α-cristobalite SiO2(101) with 4.9 single silanols per nm², band of the Hf-O stretch of O bonded to Hf and Mg (mixed with the Mg-O stretch of O bonded to Hf and Mg; one mode per cell) at the reacting site after the step Mg-O-H* + HfCl4 → Mg-O-HfCl3* + HCl (earlier: MgCp2 binds at O-H and loses Cp as CpH, then H2O replaces the grafted group's Cp with OH, releasing CpH), 1.6 nm² cell / r²SCAN+rVV10 (remark: such values missed their lab check in r2SCAN+rVV10; the product may have lower forms) / harmonic vibrational wavenumber ν̃: 927 cm^-1 / vibrational wavenumber in the harmonic approximation with hydrogen exchanged for deuterium: 933 cm^-1